{"compound": "CoMg2O5Zn2", "space_group": "R-3m", "method": "PBE+U", "net magnetic moment [μB/atom]": 0.3}
{"compound": "Co2GeSi", "space_group": "P4/mmm", "method": "DFT (PBEsol)", "net magnetic moment [μB/atom]": 0.3}
{"compound": "L12 MnNi3", "method": "DFT-LDA", "net magnetic moment [μB/atom]": 1.2, "observed": "saturation moment per atom = 1.02 μB (atomically ordered)"}
{"compound": "As2CCa3Ti", "space_group": "P-6m2", "system": "at 1 GPa", "method": "DFT (PBE)", "remark": "not the ground state", "net magnetic moment [μB/atom]": 0.2}